Calculations on AsCd2Sb3SiSn in P1 with PET-OMat-S (machine-learned potential) yield a bulk modulus of 41 GPa.